According to r²SCAN+rVV10//rev-vdW-DF2, the reaction C2H4* → 2 CH2* on Si-terminated PtSi(011) (axes b < a < c) precovered with 15.8 Si per nm² (slab cell with a surface area of 1.58 nm²) (remark: the same calculation in rev-vdW-DF2 missed its lab check on clean surfaces' barriers; the barrier may be too high, as the path starts above the reactants' lowest state; the surface itself rearranges; the search may have missed a lower arrangement of the layer) has an E$_a$,rev (from separately adsorbed products) of 2.63 eV, an E$_{TS}$ relative to the gas-phase reactant of 0.58 eV and a ΔE$_{TS}$ relative to the clean surface (gas-phase reference for both) of 0.33 eV.
At the GGA-PBEsol level, the band of the antisymmetric In-C stretch of CH3 bonded to In (one mode per cell) at the reacting site after the step Hf-O-H* + InMe3 → Hf-O-InMe2* + CH4 (earlier: HfCl4 binds at O-H and loses Cl as HCl, then H2O replaces the grafted group's Cl with OH, releasing HCl (three times)) on α-cristobalite SiO2(101) with 4.9 single silanols per nm² (1.6 nm² cell) (remark: such values missed their lab check in r2SCAN+rVV10; noisy force constants; the product may have lower forms) shows a harm. freq. of 534 cm-1.
At the HSE06 level, the barium-copper pair (Ba$_{Hf}$–Cu$_{i}$) in monoclinic hafnium(IV) oxide (charge 0, spin 1/2, about C1 symmetry, nucleus: O with 1 Cu at 1.91 Å, 2 Hf at 2.11 to 2.13 Å and 1 Ba at 2.55 Å, 1.91 Å from the atom with the most spin) shows a p-orbital spin population in the atom's PAW sphere of 0.078 electrons.
At the HSE06 level, mercury at the aluminum position in α-aluminum(III) oxide (charge 0, spin 1/2, about C1 symmetry, nucleus: O with 3 Al at 1.80 to 1.92 Å and 1 Hg at 2.09 Å, 2.83 Å from the atom with the most spin) shows an isotropic ¹⁷O hyperfine constant A$_{iso}$ of -2.47 MHz, a ¹⁷O anisotropic hfi parameter (A∥ − a)/2 of -7.09 MHz, an electric quadrupole interaction constant eQV_zz/h of O-17 of 2.50 MHz, a quadrupolar asymmetry parameter η$_Q$ of 0.57, a Voronoi spin population of the atom of 0.035 electrons and a s contribution to the site's PAW-sphere spin magnetisation of 0.001 electrons.